Calculations on an O atom (bonded to C, and to Ru of the surface; one of 2 alike) of intact adsorbed CO2 on adsorbate-free Ru(0001) (surface coverage 0.99 nm⁻²) with PBEsol ΔSCF on r2SCAN+rVV10 geometries yield an O 1s BE (vs. EF, one-point calibration to experiment) of 530.44 eV.
Calculations on a single interstitial Li atom in a-Al2O3 (EF = (E_VBM + E_CBM)/2) with DD-PBE0 on r2SCAN geometries (remark: not checked against measurements; a learned potential made the glass) yield an equilibrium charge state of 1 e.
With r2SCAN+rVV10//rev-vdW-DF2, we obtain for the reaction CH3CH(CH3)OH* → CH3C(CH3)OH* + H* on Ir(111) (remark: the same calculation in rev-vdW-DF2 missed its lab check) an activation energy (Ea) relative to the adsorbed reactant state of 0.85 eV and an ETS − E(gas-phase reactant) of -0.24 eV.
With r2SCAN+rVV10, we obtain for Pca2₁ Hf0.5Zr0.5O2 with 3.12% Be on cation sites, compensated by vacancies on 1.56% of O sites ((111) film, +2% biaxial strain, one Zr16Hf15BeO63 SQS) (remark: not checked against measurements) an average clamped static dielectric constant of 25.8, a static dielectric constant normal to the film at fixed strain of 26.2, an ε∞ (mean) of 4.80, a long-axis (a) static dielectric constant, strain-clamped of 20.9, a static dielectric constant along b at fixed strain of 28.0 and a static k value along the polar c axis at fixed strain of 28.4.